Simulation summary

Pd2LaSi (space group Pnma) by r²SCAN -> La 5d contribution to N(EF) in states per eV per La atom 0.52, La 4f contribution to N(EF) in states per eV per La atom 0.055, Pd 4d contribution to N(EF) in states per eV per Pd atom 0.18, Si 3p contribution to N(EF) in states per eV per Si atom 0.42